{"formula": "amorphous SiO2 with 4.1 OH per nm²", "case": "reaction O-H* + HfCp2Cl2 → O-Hf(C5H5)2Cl* + HCl (HfCp2Cl2 = dichlorobis(cyclopentadienyl)hafnium) at a full inhibitor layer of acetic acid (bound by AcOH + OH* → C2H3O2* + H2O; 3.4 per nm²), less one molecule per cell,, 1.45 nm² cell", "xc": "r²SCAN+rVV10", "remark": "not checked against measurements; one patch of a glass that a learned potential made; the slab has a lower form", "energy of the adsorbed products relative to the separated reactants [eV]": 0.09}
{"formula": "the reaction cyclo[CH2CH2CH2CH2CH2]* → cyclo[CH2CH2CH2CH2CH]* + H* on Mo(321)", "xc": "RPBE//rev-vdW-DF2", "remark": "not checked against measurements", "reaction energy for separately adsorbed reactants and products [eV]": -0.86}
{"formula": "surface dissociation step CH₃CH₂C* + * → CH₃CHC* + H* on Ni/Si-terminated NiSi(111)", "xc": "rev-vdW-DF2", "remark": "not checked against measurements", "reaction energy for separately adsorbed reactants and products [eV]": -0.29}
{"formula": "step in which adsorbed IrCl₃ and adsorbed B react to give adsorbed IrCl₂ and adsorbed BCl on Ir(111)", "xc": "RPBE//rev-vdW-DF2", "remark": "this method puts whole depositions too far uphill; a bond is so stretched that an adsorbate may be little more than its pieces", "reaction energy for separately adsorbed reactants and products [eV]": -1.22}
{"formula": "reaction Ru(acac)3* + H* → Ru(acac)2* + Hacac* on Ru(10-15)", "case": "Hacac: acetylacetone (enol), acac: acetylacetonate", "xc": "rev-vdW-DF2", "remark": "this method puts whole depositions too far uphill", "reaction energy for separately adsorbed reactants and products [eV]": -1.03}
{"formula": "the reaction CHNH2* → CNH2* + H* on Al-terminated RuAl(100)", "xc": "rev-vdW-DF2", "remark": "not checked against measurements", "reaction energy for separately adsorbed reactants and products [eV]": 0.56}
{"formula": "the reaction CH3N(CH2)CH2CN(CH3)CH3* → CH3N(CH)CH2CN(CH3)CH3* + H* on Ni(111)", "xc": "optB88-vdW//rev-vdW-DF2", "remark": "not checked against measurements", "reaction energy for separately adsorbed reactants and products [eV]": 0.15}
{"formula": "splitting of Mo(C₆H₆)₂* into Mo(C₆H₆)* and C₆H₆* on the tetragonal MoSi₂(112) surface with silicon as the outermost layer", "xc": "optB88-vdW//rev-vdW-DF2", "remark": "this method puts whole depositions too far uphill", "reaction energy for separately adsorbed reactants and products [eV]": -3.04}